Computed values

La4RhPTe2 (space group P2/m, no. 10) | r2SCAN+rVV10 | optical dielectric constant (real part, 633 nm) 11 | absorptive part ε_2 of the complex permittivity for 633 nm light 7.6
Eu3Rh4Al12 (space group P63/mmc, no. 194) | r²SCAN | optical dielectric constant (real part, 633 nm) 6.6 | absorptive part ε_2 of the complex permittivity for 633 nm light 16
V4C (space group I41/amd, no. 141) | r²SCAN | optical dielectric constant (real part, 633 nm) 3.3 | absorptive part ε_2 of the complex permittivity for 633 nm light 31
Zr2Cu (space group I4/mmm, no. 139) | r²SCAN | optical dielectric constant (real part, 633 nm) -0.08 | absorptive part ε_2 of the complex permittivity for 633 nm light 21
Cs2Cu2AuBr6 (space group C2/m, no. 12) | r2SCAN+rVV10 | optical dielectric constant (real part, 633 nm) 3.8 | absorptive part ε_2 of the complex permittivity for 633 nm light 1.6
InBi (space group Fm-3m, no. 225) | r2SCAN+rVV10 | optical dielectric constant (real part, 633 nm) -33 | absorptive part ε_2 of the complex permittivity for 633 nm light 23
Ca3Ni2Ge7 (space group Cmmm, no. 65) | r²SCAN | optical dielectric constant (real part, 633 nm) -6.1 | absorptive part ε_2 of the complex permittivity for 633 nm light 16
LaYZnGa (space group F-43m) | r²SCAN | optical dielectric constant (real part, 633 nm) 1.3 | absorptive part ε_2 of the complex permittivity for 633 nm light 24